formula & space group & system & lab value & theory & calculated minimum direct energy gap [eV] \\
\hline
wurtzite copper monoiodide(10-10) surface & P6_3mc & 14.9-Å-thick slab & bulk CuI (γ, F-43m): band gap = 3.1 eV (direct) & PBE & 1.354 \\
SnBiSbTe4 & R3m & two-dimensional crystal, 2-layer slab & - & PBEsol & 0.412 \\
hafnium zirconate(100) surface & I-4m2 & 8.0-Å-thick slab & - & PBEsol & 4.274 \\
tin(IV) oxide(0001) surface & P3_221 & 8.5-Å-thick slab & bulk SnO2 (P42/mnm): band gap = 3.47 eV (298 K) & HSE06@PBE & 3.366 \\